Calculated properties

Compound	Symmetry	Functional	Volume [Å³/atom]
GeRuSe4	Cmmm	MACE-MPA-0 (machine-learned potential)	23.1